DFT results

HSE06 predicts that a silicon substitutional on zirconium in monoclinic zirconium oxide (charge -1, spin 1/2, about C1 symmetry, nucleus: O with 3 Zr at 2.06 to 2.17 Å, 2.82 Å from the atom with the most spin) has a site-projected net spin of p character (PAW sphere) of 0.009 electrons.
r2SCAN-D4//ωB97X-D3(BJ) gives the pre-reactive complex in the gas-phase reaction of MoF6 with Si(NH2)(OSiH3)3 to give Mo(NH2)F5 and SiF(OSiH3)3 (singlet; second reactant: a molecular model of an amino group on oxide; surface modeled: silicon oxynitride) (remark: not checked against measurements) a H(298 K) − ΣH(free reactants, 298 K) of -45.1 kJ mol⁻¹.
HSE06-D3(BJ)//r2SCAN+rVV10 predicts that the etch step (*N)2(*NH)SiF + HF(g) → (*N)2SiF2 + *NH2 (HF breaking the Si-N back bond (to *NH)) on Si3N4 (amorphous, surface NH2: 4.3 nm⁻², surface NH: 4.3 nm⁻²) (site: Si, initial bonds: F 1.61 Å, N 1.70 Å, N 1.78 Å, N 1.82 Å, bond broken: 1.70 Å, cell area: 1.16 nm²) (remark: not checked against measurements; one patch of a glass that a learned potential made; one site of one small amorphous model; other bonds change too; the surface is metastable, as it has a lower form) has a net energy change from non-interacting reactants to product at the preferred site among those tested of 1.23 eV.
RPBE ΔSCF on r2SCAN+rVV10 geometries gives an O atom (in C4MoO4; bonded to C; O-C 1.14 Å; one of 2 alike) of reacted Mo(CO)6 (split into C4MoO4 (on Ir) and 2 × CO (on Ir)) on bare (111)-oriented iridium surface (θ = 0.98 nm⁻²) (remark: its lab check passed, but had no case like this; other products may be lower) an E_B(O 1s) (E_F = 0, calibrated to one experimental line) of 531.93 eV.